Simulation summary

Be1 Cd1 Ga1 Li1 O4 in Pc, interstitial hydrogen atom (H_i) by the study of a defect in DD-RSH-CAM (with r2SCAN's lattice and size correction) → DD-RSH-CAM donor level of H_i below the conduction band minimum 0.39 eV, E_A − E_VBM of the defect (DD-RSH-CAM) 5.21 eV, min(E_T − E_V, E_C − E_T) for the deepest defect level in DD-RSH-CAM 0.39 eV, DD-RSH-CAM formation energy of H_i⁺ at the VBM referenced to H2 gas -3.04 eV
Ba4 Cr1 Ni3 O28 P8 in P1 by r2SCAN+U → E_form -2.58 eV atom⁻¹
Al3 I6 Sb1 in P21, substitutional beryllium impurity at the aluminum site (Be_Al) by r2SCAN+rVV10, against HSE06's band edges → acceptor energy level E_A measured from the top of the valence band 0.63 eV, min(E_T − E_V, E_C − E_T) for the deepest defect level 0.63 eV, acceptor-related photoluminescence band maximum ħω_max 1.90 eV, classical energy barrier to non-radiative capture at the defect 1.12 eV
Sr6Bi3O (strontium bismuth oxide) in Cmc21, (221) surface plane by r2SCAN+rVV10 → γ_surf 0.48 J/m2
Ti3Co4Be7Si in Immm by DFT-r2SCAN → bulk modulus K 170 GPa
ZnAl2ZrN4 (zinc aluminum zirconium nitride) in Pc by DFT-r2SCAN → shear modulus G 79 GPa, Young's modulus of elasticity 206 GPa
Na3Fe3Te2O12 garnet, neutral oxygen vacancy (V_O), oxygen chemical potential at its upper limit by r2SCAN+rVV10 → E_f 3.39 eV
Al12 Cs3 N10 O4 in P-42m by r2SCAN+rVV10 → calculated bandgap energy 0.00 eV